rhombohedral F7 Na1 Pu2 (R-3m, No. 166); r2SCAN+U; magnetization M 0.00 μ_B/atom
tetragonal Co1 Ni1 Pt2 (P4/mmm, No. 123); r2SCAN meta-GGA; magnetization M 0.93 μ_B/atom
orthorhombic Ce2 La1 Pd2 Rh2 Si4 (Immm, No. 71); r2SCAN meta-GGA; density of electronic states at εF 0.66 per eV per atom
tetragonal La1 Rh1 Ru1 Si2 (I-4m2, No. 119); r2SCAN meta-GGA; ε′(633 nm) 3.6; imaginary permittivity ε″ at 633 nm 17
tetragonal Bi2 Hf1 Ni4 Sb2 Zr2 (I-42m, No. 121); r2SCAN meta-GGA; 5d orbital population per Hf atom (occupied states) 3.1; occupied Hf 5d band centre relative to the VBM -2.36 eV; 4d orbital population per Zr atom (occupied states) 3.2; occupied Zr 4d band centre relative to the VBM -2.42 eV; 3d orbital population per Ni atom (occupied states) 8.9; occupied Ni 3d band centre relative to the VBM -2.03 eV
Cs2Ca2NpO6 (C2/m); r2SCAN+U; magnitude of the Np spin magnetic moment with spin-orbit coupling 0.99 μ_B; total spin moment (SOC included) 0.94 μB per formula unit
monoclinic As2 Ge1 S1 Y4 (P2/m, No. 10); r2SCAN meta-GGA; mean ε2 over 800–2500 nm (interband only, no Drude term) 14
orthorhombic Ir1 N4 Zr6 (Cmcm, No. 63); r2SCAN meta-GGA; 400–700 nm absorption cross section per volume of a sphere in water in the small-particle limit 25 μm²/μm³; 700–1350 nm absorption cross section per volume of a sphere in water in the small-particle limit 4.5 μm²/μm³